* gaseous Zr(OH)2, name: dihydroxozirconium: ωB97X-D3(BJ) (remark: a ground state's spin is unsure) Zr Hirshfeld charge 0.48 e, Hirshfeld charge on each OH ligand -0.24 e, Hirshfeld spin on Zr 1.95, Hirshfeld spin population on each OH ligand 0.03
* gaseous ZrCp(NH2)⁺, doublet, cation of: amido(cyclopentadienyl)zirconium: ωB97X-D3(BJ) Zr Hirshfeld charge 0.91 e, cyclopentadienyl Hirshfeld charge q(Cp) 0.19 e, Hirshfeld charge on the NH2 ligand -0.11 e, Hirshfeld spin on Zr 0.87, cyclopentadienyl ligand spin population from Hirshfeld analysis 0.12, Hirshfeld-integrated spin density on the amide (NH2) ligand 0.01
* gaseous ZrCp(NH2)3, name: triamido(cyclopentadienyl)zirconium: ωB97X-D3(BJ) Zr Hirshfeld charge 0.63 e, cyclopentadienyl Hirshfeld charge q(Cp) -0.02 e, Hirshfeld partial charge of each amido group -0.20 e